Formula  Symmetry  Theory  Remark  Result
intermetallic Ta$_{3}$Nb$_{4}$Rh  P4/mmm  PET-OMat-S (machine-learned potential)  without LO-TO splitting  highest Γ-point phonon frequency 214 1/cm
intermetallic Pt$_{8}$Sn  I4/mmm  r2SCAN+D3(BJ)+SOC  -  DOS within ~0.2 eV of E$_{F}$ 0.917 states/eV per atom